| formula | symmetry | case | method | remark | lowest optical-branch frequency at the BZ center (negative for an imaginary mode) [cm⁻¹] |
|---|---|---|---|---|---|
| EuSrTi2O6 | I-42m | - | MACE-MPA-0 (machine-learned potential) | - | -41.74 |
| SrLa2Ag3Au3 | #189 | - | PET-OMat-S (machine-learned potential) | - | 36.86 |
| orthorhombic SiSe2 | - | - | rev-vdW-DF2 | - | 54.09 |
| B2 WMo | Pm-3m | +2% biaxial strain in the (001) plane, other dimensions held | SevenNet-0 (machine-learned potential) | - | 62.59 |
| Sr2PtNi3 | #166 | - | MACE-MPA-0 (machine-learned potential) | - | 74.42 |
| Sr3Zn2P4 | #12 | - | DFT (PBEsol) | - | 90.72 |
| Fe8CoNi | #156 | - | PET-OMat-S (machine-learned potential) | - | 56.13 |
| TiIrRhGa | #119 | - | DFT (PBEsol) | - | 134.9 |
| SrClI | C2/m | - | rev-vdW-DF2 | - | 44.48 |
| Au5Ni4 | #12 | - | EAM (force field) | - | 49.28 |
| Cu2FeGeSe4 | #31 | - | MACE-MPA-0 (machine-learned potential) | not the ground state | 45.47 |
| Ta5In11 | #99 | - | MACE-MPA-0 (machine-learned potential) | - | 11.13 |
| V2Nb3MoC4 | #156 | - | PET-OMat-S (machine-learned potential) | - | -71.68 |
| Ti4V2Ge5 | Ibam | - | PET-OMat-S (machine-learned potential) | - | 103.0 |
| TiPt2Al | Fm-3m | - | HSE06 hybrid DFT | - | -68.20 |
| VMoSiC3 | P3m1 | - | PET-MAD-S 1.6 (machine-learned potential) | - | 121.8 |